First-principles data

formula  symmetry  theory  remark  net spin moment [Bohr magnetons per atom]
HgScIO6  P-31c  r²SCAN+D4  -  0.0
Cs6SiTeF8  Fm-3m  r²SCAN+rVV10  -  0.0
HgZn3Si21P3  P-31m  r²SCAN+rVV10  -  0.0
H8 N4 Th5  P-1, triclinic  DFT-r2SCAN  -  0.0
SnGe9  P2/c  r²SCAN+rVV10  -  0.0
Cu1 Lu1 O2  R-3m, rhombohedral  r²SCAN+U+rVV10  -  0.0
Hf1 Mn1 O24 Sc14  P-1, triclinic  PBE0  the magnetic order is undecided  0.1
Ag7 Te4  P4332, cubic  r²SCAN+rVV10  -  0.0
La1 Nb3 O9  P63/m, hexagonal  DFT-r2SCAN  -  0.0
La3 S4 Se3 Ta1  P63, hexagonal  DFT-r2SCAN  -  0.0
Ba2 Ca2 Cl4 F1 H7 Sr2  Pccm, orthorhombic  DFT-r2SCAN  -  0.0
Ge1 S2 Si2 Te4  I-42d, tetragonal  DFT-r2SCAN  -  0.0
Al1 Li1 Te2  R3, rhombohedral  r²SCAN+rVV10  -  0.0
C1 Hf2 Pd1  Cmcm, orthorhombic  DFT-PBEsol  -  0.0
Li2 O10 U1 W2  P-1, triclinic  DFT-r2SCAN  -  0.0
α-Bi2O3  -  r²SCAN+rVV10  -  0.0
As2 Mo1 Nb1 S4  P21/m, monoclinic  DFT-r2SCAN  the magnetic order is undecided  0.0
MgHgIn4Se8  R3m  r²SCAN+rVV10  -  0.0
Bi1 In1 Sn3  P21/m, monoclinic  r²SCAN+rVV10  -  0.0
TiSn27O42  R3  rev-vdW-DF2  -  0.0
Nd3TaO7  Cmcm  DFT-HSE06  4f moments left out  0.0
H6 Ir1 Na1 Tl2  Fm-3m, cubic  DFT-r2SCAN  -  0.0
Ca4 Co1 La3 Mn7 O24  R3, rhombohedral  DFT-HSE06  -  0.1
CsTa8B2Te8  P4/m  DFT-r2SCAN  -  0.0
Zr4Pb3C2  P-6m2  DFT-r2SCAN  -  0.0
In1 N40 Zn18 Zr20  P1, triclinic  DFT-r2SCAN  -  0.0
Co2 Os1 Sc12 Si2 Sn1  Immm, orthorhombic  DFT-r2SCAN  the magnetic order is undecided  0.0
full-Heusler Fe2TaAl  Fm-3m  DFT-r2SCAN  -  0.0
Al12 Ga8 Li9 Mg1 N31 Si2 Sr8  P1, triclinic  DFT-r2SCAN  -  0.0
Cs6YSb3  P21/m  r²SCAN+rVV10  -  0.0
Sb2AsI9Br6Cl18  P-1  rev-vdW-DF2  -  0.0
C4 Nb2 Sc3  R-3m, rhombohedral  DFT-r2SCAN  -  0.0